Calculated properties

Compound, Space group, Functional, Result
V₁₂Ga₃Al intermetallic, "Pmmm, No. 47", r2SCAN meta-GGA, first-neighbor distance r(V–V) 2.36 Å; dNN(V–Al) 2.67 Å; dNN(V–Ga) 2.67 Å
C5H5NICl, P-1, r²SCAN+rVV10, dNN(H–N) 1.04 Å; dNN(C–H) 1.08 Å; first-neighbor distance r(C–C) 1.38 Å; dNN(C–Cl) 1.72 Å; dNN(H–I) 2.46 Å
RhPtAu2Bi6, P21/c, r²SCAN+rVV10, dNN(Rh–Bi) 2.73 Å; dNN(Pt–Bi) 2.77 Å; dNN(Au–Bi) 2.84 Å
ZnRuCl6, C2/m, r²SCAN+rVV10, dNN(Ru–Cl) 2.27 Å; dNN(Zn–Cl) 2.36 Å
sodium trichloride, "Pnma, No. 62", r2SCAN meta-GGA, first-neighbor distance r(Cl–Cl) 2.14 Å; dNN(Na–Cl) 2.80 Å
Cs2Sr2AsP, P4mm, r²SCAN+rVV10, dNN(Sr–P) 3.05 Å; dNN(Sr–As) 3.11 Å; dNN(Cs–As) 3.54 Å; dNN(Cs–P) 3.56 Å
lithium strontium protactinium bromide (Li₂SrPaBr₈), "P1̄, No. 2", r²SCAN+rVV10, dNN(Li–Br) 2.49 Å; dNN(Pa–Br) 2.77 Å; dNN(Sr–Br) 2.98 Å
Au₇In₃ intermetallic, "P1̄, No. 2", r2SCAN meta-GGA, dNN(Au–In) 2.77 Å; first-neighbor distance r(Au–Au) 2.78 Å
rubidium sodium indium hydride (Rb₂NaInH₆), "Fm3̄m, No. 225", r2SCAN meta-GGA, dNN(In–H) 1.96 Å; dNN(Na–H) 2.33 Å; dNN(Rb–H) 3.04 Å
Y₂TiPt₃Al₄ intermetallic, "P4̄m2, No. 115", r2SCAN meta-GGA, dNN(Pt–Al) 2.46 Å; dNN(Ti–Al) 2.62 Å; dNN(Y–Al) 3.13 Å
Ca3Te2, R-3m, r²SCAN+rVV10, dNN(Ca–Te) 3.15 Å
Y₃Ag₂Ga₃ intermetallic, "Cmcm, No. 63", r2SCAN meta-GGA, first-neighbor distance r(Ga–Ga) 2.55 Å; dNN(Ag–Ga) 2.60 Å; dNN(Y–Ga) 3.07 Å
lithium cerium hafnium selenide (Li₂CeHfSe₄), "P2/m, No. 10", r2SCAN meta-GGA, dNN(Hf–Se) 2.72 Å; dNN(Li–Se) 2.72 Å; dNN(Ce–Se) 2.94 Å
cobalt palladium silicide (CoPdSi), "P4/nmm, No. 129", r2SCAN meta-GGA, dNN(Co–Si) 2.26 Å; dNN(Pd–Si) 2.39 Å
AuIn5Te8, P-42m, r²SCAN+rVV10, dNN(Au–Te) 2.74 Å; dNN(In–Te) 2.78 Å
La5Zr2S12, C2/m, r²SCAN+rVV10, dNN(Zr–S) 2.51 Å; dNN(La–S) 2.82 Å